Formula; Symmetry; Method; Volume [Å³/atom]
C2NbZr; #164; HSEsol; 11.7
Ge2Pt2Zn; #164; DFT (PBEsol); 16.6